Within RPBE + transition-state theory with a kT/h prefactor, a Si dangling bond (backed by two Si and one Ge, a model of the Pb1 centre) near the interface of SiO2/Si0.5Ge0.5(001) strained to Si (1.0 Å into the Si0.5Ge0.5 from interface 1, total charge 0, reaction: Si-H → H in one of that atom's back bonds) (remark: one path at one site in one model; the same calculation in HSE06 missed its lab check) is found to have a decadic logarithm of the forward rate constant in 1/s, corrected for zero-point energy, at 125 °C of -9.3 and a decadic logarithm of the forward rate constant in 1/s, corrected for zero-point energy, at 400 °C of 0.0.